PBE run on monoclinic Pb3Si3Sb8 (No. 6) finished: mean distance from the Sb site to its first shell of neighbours = 2.734 Å
PBE+D3(BJ) run on trigonal Sb2SSe2 (No. 156), at 3 GPa (remark: doubtful: the result may have an error that comes from the set-up or the analysis) finished: mean distance from the Sb site to its first shell of neighbours = 2.784 Å